Compound; Space group; Case; Theory; Remark; Result
CsVF6; F-43m; -; HSE06; doubtful: it includes the strain energy of another functional's geometry; heat of formation -2.94 eV atom⁻¹
tetragonal tellurium disulfide (TeS2); P41212; -; optPBE-vdW; -; "strong-absorption onset (α = 10 μm⁻¹) 1.424 eV; reflectance at 589 nm 43.78 %; refractive index at a wavelength of 589 nm 4.252; extinction coefficient at 589 nm 1.634; refractive index at a wavelength of 193 nm 1.281; extinction coefficient at 193 nm 1.195"
C4H8Cl2N8Zn; P21/c; at 1.5 GPa; r²SCAN+rVV10; -; conduction-band effective mass 2.37 m_0
tetragonal Au2GaAsSe4; I-4; -; HSE06; -; heat of formation -0.12 eV atom⁻¹
trigonal ZrSn2S6; P-31m; P-31m configuration, 67% heteroatomic pairs; r²SCAN+D3(BJ); -; mean atomic volume 23.3 Å^3/atom
cubic PuMg2; Fd-3m; -; HSE06; -; "mean density of states in a window of roughly ±0.2 eV centred on E_F 0.988 states/eV per atom; spin polarization ratio near the Fermi energy 31.48 %; maximum spin magnetic moment on a single atom 5.669 μ_B"
trigonal Cs2Li4UO6; P-3m1; -; PBEsol; -; mean atomic volume 14.5 Å^3/atom
tetragonal Ta4Ni; I4/m; -; r2SCAN; -; mean atomic volume 16.7 Å^3/atom
hexagonal NaGeBi; P63mc; -; PET-OMat-S (machine-learned potential); -; mean atomic volume 30.9 Å^3/atom
tetragonal carbon ditelluride (CTe2); P42/mnm; -; r²SCAN+D3(BJ); -; "a-axis length 5.994 Å; unit-cell edge length c 6.075 Å; density ρ 4.065 g/cm^3; average nearest-neighbor distance ⟨d_NN⟩ 1.900 Å"
ReIr8; I4/mmm; -; HSE06; -; heat of formation -0.13 eV atom⁻¹
rhombohedral C3H12AlN; R3m; +1.2% biaxial strain parallel to (11-20); rVV10; -; conduction-band effective mass 1.67 m_0
trigonal ULa2O6; P-3m1; -; LDA+U; -; "frequency of the lowest Γ-point optical mode (negative values denote imaginary frequencies) 81.95 cm-1; orientationally averaged electronic relative permittivity ε_r,∞ 5.843; n_avg (long-wavelength limit, mean over directions) 2.417; optical anisotropy Δn (n_e − n_o) -0.164"
CaTiIrAl; P4/nmm; -1.5% biaxial strain in the (110) plane, other dimensions held; SCAN+rVV10; -; "elastic strain energy 7.590 meV per atom; average in-plane stress (tensile positive) -4.563 GPa"
tetragonal Li2InICl2; I-42m; -; PBEsol; -; "frequency of the lowest Γ-point optical mode (negative values denote imaginary frequencies) 11.54 cm-1; orientationally averaged electronic relative permittivity ε_r,∞ 4.213; n_avg (long-wavelength limit, mean over directions) 2.053"
cubic Ti2CoMg; F-43m; cell parameters taken from Mn2CoMg; PBEsol; -; net magnetization 0.27 μ_B/atom